Computed values

Crystal	Symmetry	Method	Remark	Formation energy [eV/atom]
Li2BiIO6	Fm-3m	r²SCAN	doubtful: two programs disagree under PBEsol	-1.02
PtAu2Cu9	No. 164	r²SCAN	-	-0.09
Cs2PbClI5	No. 107	r²SCAN	-	-1.22
Cd3HgS2Te2	P3m1	LDA	-	-0.40
Mo3Rh2Pt	No. 156	mBEEF	-	-0.02
CsTlTiCl5Br	No. 44	SevenNet-0 (machine-learned potential)	-	-1.65
PtNiGa	No. 194	r²SCAN	-	-0.47
Y2CuAl	No. 225	PET-OMAD-S (machine-learned potential)	-	-0.29